With DFT (r2SCAN), we obtain for CaNi4In6 (I-42m) a volume of 19.2 Å³/atom.
With r²SCAN+DMFT at 600 K with a fixed double counting, we obtain for CoTi₂S₄ (C2/m, #12) a magnetic ions' share of the states at the poorer edge of the gap by DMFT, taken as 0 if there is no gap or a wide band sets it of 0.00 %.
Calculations on ZrMn₆Si₆ (P6/mmm, #191) (double counting: fixed, bands: pbesol, kelvin: 600) with PBEsol+DMFT at 600 K with a fixed double counting yield a magnetic ions' share of the states at the poorer edge of the gap by DMFT, taken as 0 if there is no gap or a wide band sets it of 0.00 %.
Calculations on TcNi (P4/mmm, #123) with DFT (r2SCAN) yield a net magnetic moment of 0.28 μB/atom.